First-principles data

Al₂O₃ (amorphous, 7.2 surface F per nm²), surface Al atom (bonded to 3 O and F, and to Cl of the adsorbate; 1.4 Å below the adsorbate-free surface's top heavy atom) beside intact adsorbed BCl3, surface coverage 0.90 nm⁻² by PBEsol ΔSCF on r2SCAN+rVV10 geometries (remark: its lab check passed, but had no case like this; one small patch, and a learned potential made the glass; the surface is metastable, as it has a lower form; partly dissociated, with a bond stretched by over 18%; its calibration, in a metal, may not carry over; at best metastable, as a reacted form is lower; a bond of the surface opens) → BE(Al 2p3/2) relative to E_vac of the surface prior to adsorption (single-line experimental calibration) 81.32 eV
clean (110) surface of NiAl, surface Al atom (bonded to 6 Ni and 2 Al, and to F of the adsorbate; 0.3 Å above the adsorbate-free surface's top heavy atom) beside reacted hexafluorobutadiene (split into 2 × F (on Al) and C4F4 (on Al and Ni)), surface coverage 1.08 nm⁻² by r2SCAN ΔSCF on r2SCAN+rVV10 geometries (remark: its lab check passed, but had no case like this; its calibration, in a metal, may not carry over; other products may be lower) → EB(Al 2p3/2) (EF = 0, calibrated to one experimental line) 72.60 eV
clean (110) surface of RuAl, surface Al atom (bonded to 6 Ru and 2 Al, and to O of the adsorbate; 0.1 Å above the adsorbate-free surface's top heavy atom) beside intact adsorbed CF3COOH, surface coverage 1.00 nm⁻² by r2SCAN ΔSCF on r2SCAN+rVV10 geometries (remark: its lab check passed, but had no case like this; its calibration, in a metal, may not carry over) → EB(Al 2p3/2) (EF = 0, calibrated to one experimental line) 72.30 eV